* SrAu2Sn2 in P21/m: r²SCAN (remark: doubtful) density of states within about 0.2 eV of the Fermi level 0.417 states/eV per atom
* (110) Y₂CoAg surface in P4/mmm, #123, 4.7 Å film: LDA+SOC density of states within about 0.2 eV of the Fermi level 1.260 states/eV per atom, largest spin moment on one atom 0.235 μB, largest orbital moment on one atom, in size 0.018 μB
* TiTa2Ru5Al2 in P4/mmm: rev-vdW-DF2 density of states within about 0.2 eV of the Fermi level 0.340 states/eV per atom
* Nb4VIr5 in P4/mmm, (110) surface, 6.0 Å film: HSE density of states within about 0.2 eV of the Fermi level 0.675 states/eV per atom
* Mo₅Ir₄Ni in P4/mmm, #123: GGA-PBEsol density of states within about 0.2 eV of the Fermi level 0.651 states/eV per atom, shear modulus (Hill average) 174.6 GPa, Young's modulus (Hill average) 443.3 GPa, elastic constant C11 635.4 GPa, elastic constant C12 93.17 GPa, elastic constant C13 232.9 GPa
* (100) Cu₇GaSi₂ surface in I4/mmm, #139, 7.9 Å film: r2SCAN+SOC density of states within about 0.2 eV of the Fermi level 0.332 states/eV per atom
* (112̄0) Sc₂CuGa₃ surface in P3m1, #156, 6.3 Å film: r²SCAN density of states within about 0.2 eV of the Fermi level 0.750 states/eV per atom
* MgCu4P2 in P42/mnm, (001) surface, 5.6 Å film: r²SCAN density of states within about 0.2 eV of the Fermi level 0.263 states/eV per atom
* (100) Ta₆Ru₅Rh surface in C2/m, #12, 18.7 Å film: HSE density of states within about 0.2 eV of the Fermi level 0.571 states/eV per atom
* NbWSnS6 in Cm, sheet, 2 layers: HSE06+D3(BJ) density of states within about 0.2 eV of the Fermi level 0.278 states/eV per atom
* (112̄0) FeCoPt surface in P6̄m2, #187, 4.1 Å film: rev-vdW-DF2+SOC density of states within about 0.2 eV of the Fermi level 0.996 states/eV per atom, largest spin moment on one atom 2.924 μB, largest orbital moment on one atom, in size 0.084 μB
* Ag₃Cu₄ in R3̄m, #166: LDA (VWN) density of states within about 0.2 eV of the Fermi level 0.287 states/eV per atom
* In₄SnTe₅ in I4/mmm, #139: r2SCAN+D3(BJ)+SOC density of states within about 0.2 eV of the Fermi level 0.483 states/eV per atom
* Mg4Ag5Bi in P4/mmm, (110) surface, 9.5 Å film: r²SCAN density of states within about 0.2 eV of the Fermi level 0.316 states/eV per atom
* (110) Ba₃Mg₄La surface in P4/mmm, #123, 14.6 Å film: r²SCAN density of states within about 0.2 eV of the Fermi level 1.068 states/eV per atom
* (100) La₂YNi₂B₂N₃ surface in I4/mmm, #139, 3.6 Å film: r²SCAN (remark: doubtful) density of states within about 0.2 eV of the Fermi level 0.439 states/eV per atom